Calculated properties

[DFT-r2SCAN] luzonite Ga3AlAs4 [#215], Rh_Ga defect, ordered phase of the alloy (remark: this charge state isn't settled): Bader charge on Rh for defect charge state q = 0 = -0.02 e, Bader charge on Rh for defect charge state q = -1 = 0.00 e
[r2SCAN+rVV10] cristobalite-like GeSe2 [#122], Rh_Ge defect: Bader charge on Rh for defect charge state q = +1 = 0.30 e, Bader charge on Rh for defect charge state q = 0 = 0.31 e, Bader charge on Rh for defect charge state q = -3 = 0.29 e